Calculated properties

## hexagonal gadolinium sesquioxide, shear strain of +3.38% between the [1-100] and [0001] directions
TASK results
net magnetization: 2.8 μB/atom